First-principles data

| crystal | space group | theory | cell volume per atom [Å³/atom] |
|---|---|---|---|
| ordered Hg0.25Zn0.75 | P6_3/mmc | r2SCAN | 17.2 |